Simulation summary

At the r2SCAN+U level, monoclinic Ac₃MnGa₂O₉ [C2/m, #12] shows an effective density of states in the valence band at 300 K of 1.7e+19 cm⁻³, an E(VB) − E(VB−1) in the spin channel of the valence-band maximum of 1.76 eV and an E_VBM − E_VBM(opposite spin) of 1.83 eV.